Q: What does LAK on r2SCAN geometries give for a Zn atom (bonded to 4 O; 3.80 Å from the defect) at an O vacancy holding one H (charge -1; as H on metal; the missing O was bonded to 2 In and 1 Ga; nearest metals Zn at 1.7 Å, In at 2.0 Å, In at 2.5 Å, Zn at 3.0 Å and Ga at 3.5 Å) in InGaZnO₄ quenched into the amorphous state at 270 K ps⁻¹ (remark: such values missed their lab check; a learned potential made the glass; it may ionize in a larger cell; metals trap two of the electrons, and in HSE06 such forms are almost never as stable as charge +1)?
A: The zinc-67 quadrupolar coupling C_Q is -13.1 MHz.